NaPt4Ga2 (P42/mnm) by DFT (r2SCAN) => magnetic moment 0.00 Bohr magnetons per atom
Au$_3$Cs$_5$O$_3$Te (P$\bar{3}$m1, trigonal) by DFT (r2SCAN) => magnetic moment 0.00 Bohr magnetons per atom